DFT results

With harmonic transition-state theory on RPBE//rev-vdW-DF2, we obtain for the reaction TaCl* + H* → Ta* + HCl* on N-terminated ε-TaN(10-11) (remark: freeing the products takes more than this barrier; only an estimate, as no saddle converged; a reactant or product has no intact minimum) a 200 °C forward rate constant per site at unit coverages, log10(k/s⁻¹) of -23.0, a 300 °C forward rate constant per site at unit coverages, log10(k/s⁻¹) of -16.5 and a 400 °C forward rate constant per site at unit coverages, log10(k/s⁻¹) of -11.8.